Calculated properties

Task: estimate the r2SCAN on HSE06 geometries result for chlorine at the carbon position neighboring beryllium at the silicon position (Cl_C–Be_Si) in 4H-SiC in P6_3mc, No. 186 (4H polytype, charge 0, spin 1/2, on the hexagonal site of C and the quasi-cubic site of Si, about C1 symmetry, nucleus: Cl with 3 Si at 2.21 to 2.50 Å and 1 Be at 2.23 Å, part of the defect, 2.5 Å from the atom with the most spin) (remark: the sign means little, as η is near 1).
Answer: eQV_zz/h for ³⁵Cl 16.9 MHz

Task: estimate the r2SCAN on HSE06 geometries result for chlorine at the oxygen position neighboring carbon at the oxygen position (Cl_O–C_O) in corundum (Al2O3) (charge 0, spin 1/2, about C1 symmetry, nucleus: Cl with 4 Al at 2.15 to 2.28 Å, part of the defect, 2.62 Å from the atom with the most spin).
Answer: eQV_zz/h for ³⁵Cl 12.9 MHz and spin density integrated over the atom's Voronoi cell 0.059 electrons